{"formula": "clean Cu(111)", "case": "reaction BuCN → C5H8N* + H* (by C-H scission; BuCN = pentanenitrile), 0.88 nm² cell, gas at 10 Pa", "xc": "transition-state theory on r2SCAN+rVV10", "remark": "this method missed its lab check on sticking probabilities", "Arrhenius activation energy for reaction from the adsorbed state (250 °C) [eV]": 1.02, "log10(ν / s⁻¹) of the reaction out of the adsorbed state at 250 °C": 13.2, "log10 k_fwd (k_fwd in s⁻¹, adsorbed reactant) at 250 °C": 3.4, "common logarithm of the rate coefficient for the reverse process (per second) at 250 °C": 8.0, "log10 of the reaction probability per surface collision at 250 °C": -5.5}
{"formula": "splitting of the silicon model compound Si(OH)3-SiH3 at the Si-Si bond by the HF2⁻ anion in water", "case": "4 further explicit waters, etchant at 1 mol/L, associative path", "xc": "r2SCAN-D4/SMD//B3LYP-D4", "remark": "this method missed its lab check", "reactant-complex free energy at 25 °C, referenced to the free reactants [kJ mol⁻¹]": 0.2, "free energy of the Si–F bond-forming transition state TS1 relative to the isolated reactants at 25 °C [kJ mol⁻¹]": 38.0, "Gibbs free energy change for forming the intermediate adduct from the separated reactants at 25 °C [kJ mol⁻¹]": 19.6, "Gibbs energy at 25 °C of the second activated complex (Si–Si bond scission and 3 hydrogen transfers) taking the separated reactants as zero [kJ mol⁻¹]": 48.3, "relative free energy of the product complex (PC) at 25 °C, with the sum of the isolated reactants set to zero [kJ mol⁻¹]": -113.7}
{"formula": "amorphous phase of In-Ga-Zn-O with 3:1:1 cation stoichiometry", "case": "O atom (bonded to 2 In and 2 Ga at 1.99 to 2.38 Å), defect-free, quenched sample 2", "xc": "HSE06 on r2SCAN geometries", "remark": "such values missed their lab check; a learned potential made the glass", "¹⁷O NMR quadrupolar coupling parameter C_Q [MHz]": 3.08}
{"formula": "initially clean bixbyite In2O3(111) after adsorption of 0.6 HBr/nm²", "case": "reaction HBr(g) → HBr(surface, split or whole), 1.78 nm² cell", "xc": "rev-vdW-DF2//r2SCAN+rVV10", "remark": "not checked against measurements", "cumulative average reaction energy up to this coverage, starting from zero [eV]": -2.65}
{"formula": "zinc-blende GaAs", "sg": "F-43m", "case": "chromium interstitial (Cr(i))", "xc": "r2SCAN with HSE06 band edges", "remark": "a lower state may be missing; a further charge may be stable", "most positive stable charge [e]": 1, "q_min (lowest stable charge state) [e]": 0.00}
{"formula": "Si(110) with a single hydrogen atom chemisorbed on each first-layer silicon atom", "case": "etch step (*Si)(*SiH)SiCl2 + HCl(g) → (*SiH)SiCl3 + *SiH (HCl breaking the Si-Si back bond; once the site has reacted with 1 HCl), 1.25 nm² cell", "xc": "transition-state theory on RPBE//r2SCAN+rVV10", "remark": "r2SCAN+rVV10 missed its lab check on barriers", "log10 of the reaction rate per free site in s⁻¹ from the gas phase at 1 Torr and 25 °C": -21.6, "log10 of the reaction rate per free site in s⁻¹ from the gas phase at 1 Torr and 250 °C": -11.1, "log10 of the reaction rate per free site in s⁻¹ from the gas phase at 1 Torr and 600 °C": -5.4}
{"formula": "CoSi", "sg": "P213", "case": "W on Si's site", "xc": "LAK + defect scattering theory", "remark": "not checked against measurements; only the initial slope, as a whole at.% may add far less; may not be converged with the cell's size", "residual resistivity increase per at.% of defects, dilute limit [μΩ cm per at.%]": 236}
{"formula": "underdense amorphous InGaZnO4 of density 4.75 g/cm³", "case": "Ga atom (neighbours O at 1.82, 1.85, 1.89 and 1.90 Å; nearest metal In at 3.02 Å; 4.72 Å from the defect) at an O vacancy (charge +1; the missing O was bonded to 2 In and 1 Zn; nearest metals In at 2.1 Å, Zn at 2.5 Å, In at 2.5 Å, Ga at 3.1 Å and Ga at 3.6 Å)", "xc": "LAK on r2SCAN geometries", "remark": "a learned potential made the glass; this form is never the stable one in HSE06", "integrated s spin density within the atom's PAW sphere [electrons]": 0.003, "atomic p spin population (PAW sphere) [electrons]": 0.002, "spin-up minus spin-down d occupation in the atom's PAW sphere [electrons]": 0.001}
{"formula": "monoclinic (P21/c) ZrO2 with Y on 6.25% and Sc on 6.25% of cation sites and compensating vacancies on 3.12% of O sites", "case": "stress-free, one quasi-random Zr28Y2Sc2O62 cell", "xc": "r2SCAN+rVV10", "effective coordination number of oxygen": 3.4, "d_mean(O), bond length [Å]": 2.142}
{"formula": "methyl-terminated OSG (SiCOH) with Me/Si ≈ 0.67 (Si27C18O45H54 cell)", "case": "reaction Si-O + NH3 → Si-NH2 + H-O of one molecule with one Si-O bond, at one 1.63 Å bond picked as typical, with the attacked Si bonded to 3 O and 1 C, and the leaving O to 2 Si at an angle of 148° to the bond", "xc": "rev-vdW-DF2 on r2SCAN+rVV10 geometries", "remark": "the same calculation in r2SCAN+rVV10 missed its lab check on reaction energies; the glass is a bond-switching model", "energy of reaction from the separated gas molecule and glass, negative when energetically favored [eV]": 0.66}
{"formula": "wurtzite AlN", "case": "carbon interstitial (C(i)), in its lowest form at each charge", "xc": "r2SCAN", "remark": "not checked against measurements", "lowest principal value of the elastic dipole tensor for q = +1, E_F = E_VBM (positive = expansive) [eV]": 12.1, "elastic dipole P_mid (intermediate eigenvalue, positive for outward expansion of the crystal), charge +1, E_F = VBM [eV]": 14.6, "elastic dipole tensor, max. principal value (q = +1, E_F at VBM, > 0 for expansion) [eV]": 24.9}
{"formula": "polar orthorhombic (Pca21) HfO2 with Pb on 6.25% of the cation sites and compensating vacancies on 3.12% of the O sites", "case": "stress-free, one quasi-random Hf30Pb2O62 cell", "xc": "r2SCAN+rVV10", "crystal volume per cation-sublattice site [Å³]": 33.46, "mean polar displacement of the anions from their fluorite sites [Å]": 0.284}
{"formula": "gaseous SiF3(NH3)", "case": "name: amminetrifluorosilicon", "xc": "ωB97M-V//ωB97X-D3(BJ)", "cation relaxation energy (E_relaxed − E_neutral geometry) [eV]": -2.75, "anion ΔE_relax (neutral geometry → loosely bound fragments) [eV]": -1.56}
{"formula": "conversion of adsorbed CH3C(CH)O and adsorbed oxygen into adsorbed CH3C(C)O and adsorbed OH on Ru(10-15)", "xc": "rev-vdW-DF2", "r(C···H) of the scissile bond in the transition structure [Å]": 1.38, "H-O separation at the saddle point for the nascent bond [Å]": 1.31, "ν_imag of the transition state (magnitude, slab frozen) [cm^-1]": 1504, "q_Bader(ads) at the TS [e]": -1.42, "ΔE_ZPE‡ for the forward reaction [eV]": -0.18}
{"formula": "polar orthorhombic (Pca21) HfO2 with Al on 6.25% of the cation sites, Ce on 3.12% of the cation sites and compensating vacancies on 1.56% of the O sites", "case": "stress-free, one quasi-random Hf29Al2CeO63 cell, uniform polarization reversal through the tetragonal structure", "xc": "r2SCAN+rVV10", "remark": "the tetragonal structure is distorted", "average anion displacement relative to the cations [Å]": 0.498, "average effective charge carried by an anion during switching [e]": -1.93}
{"formula": "the gas-phase ion-pair formation e⁻ + MeOH → CH2OH⁺ + H⁻ + e⁻", "case": "parent molecule: methanol", "xc": "r2SCAN-D4//ωB97X-D3(BJ)", "remark": "not checked against measurements", "thermochemical reaction threshold ΔE(0 K) [eV]": 10.91}
{"formula": "isolated Co⁰–Nb⁰ atom pair", "case": "lowest electronic state found", "xc": "scalar-relativistic r2SCAN", "energy difference ΔE between the second-lowest and lowest electronic configurations found at a separation of 0.5 Å [eV]": 0.53, "energy difference ΔE between the second-lowest and lowest electronic configurations found at a separation of 0.6 Å [eV]": 0.75, "energy difference ΔE between the second-lowest and lowest electronic configurations found at a separation of 0.7 Å [eV]": 0.09, "energy difference ΔE between the second-lowest and lowest electronic configurations found at a separation of 0.8 Å [eV]": 0.41, "energy difference ΔE between the second-lowest and lowest electronic configurations found at a separation of 0.9 Å [eV]": 0.33, "energy difference ΔE between the second-lowest and lowest electronic configurations found at a separation of 1 Å [eV]": 0.04}
{"formula": "(110) face of germanium capped with chlorine atoms", "case": "reaction H(g) + Cl* → HCl(g) (abstraction by a radical) at a surface Ge atom, 1.36 nm² cell", "xc": "rev-vdW-DF2//r2SCAN+rVV10", "remark": "not checked against measurements; includes the strain of a crowded layer", "E_ads before reaction (negative = bound) [eV]": -0.18, "ΔE_rxn from the separated reactants to the separated products [eV]": -1.77, "energy of reaction from isolated reactants to adsorbed products, before any product desorbs [eV]": -2.07, "energy required to desorb the gaseous product [eV]": 0.30}
{"formula": "the gas-phase abstraction TiF4 + H → TiF3 + HF", "xc": "ωB97M-V//ωB97X-D3(BJ)", "remark": "this method missed its lab check on transition metals' reaction enthalpies", "enthalpy change from reactants to products at 298 K [kJ mol⁻¹]": -26.5, "Gibbs free energy of reaction at 100 °C and 1 bar [kJ mol⁻¹]": -46.4, "Gibbs free energy of reaction at 200 °C and 1 bar [kJ mol⁻¹]": -51.3, "Gibbs free energy of reaction at 300 °C and 1 bar [kJ mol⁻¹]": -55.9, "Gibbs free energy of reaction at 400 °C and 1 bar [kJ mol⁻¹]": -60.3}
{"formula": "the gas-phase dissociation NbO2Br → NbO2 + Br", "xc": "ωB97M-V//ωB97X-D3(BJ)", "remark": "not checked against measurements", "D_0 [eV]": 4.08}
{"formula": "elementary step CH3CH(CH)NCH* → CH3CHCH* + HCN* on CoAl(110) with mixed Al/Co termination", "xc": "RPBE//rev-vdW-DF2", "remark": "not checked against measurements", "ΔE of reaction with adsorbates at infinite separation [eV]": -0.85}
{"formula": "isolated F⁰–Cl⁰ atom pair", "case": "lowest electronic state found, spin-unrestricted", "xc": "scalar-relativistic Hartree-Fock", "remark": "unlike r2SCAN's", "excess of α over β electrons at an interatomic distance of 0.15 Å": 0.00, "excess of α over β electrons at an interatomic distance of 0.2 Å": 0.00, "excess of α over β electrons at an interatomic distance of 0.25 Å": 0.00}
{"formula": "amorphous phase of In-Ga-Zn-O with 10:1:1 cation stoichiometry", "case": "In atom (bonded to 4 O and 1 H; to 4 O without the defect; 2.28 Å from the defect) at interstitial H (charge -1; as H on metal; nearest metals In at 1.9 Å, In at 2.3 Å, In at 2.9 Å, Ga at 3.1 Å and Ga at 3.4 Å)", "xc": "LAK on r2SCAN geometries", "remark": "such values missed their lab check, which had only other elements; a learned potential made the glass; usually not the lowest form at this charge", "quadrupole coupling constant C_Q of ¹¹⁵In [MHz]": -155}
{"formula": "conversion of adsorbed CH3C(CH3)N and adsorbed oxygen into adsorbed CH3C(CH2)N and adsorbed OH on W(110)", "xc": "rev-vdW-DF2", "remark": "not checked against measurements", "ΔE of reaction with adsorbates at infinite separation [eV]": 0.58}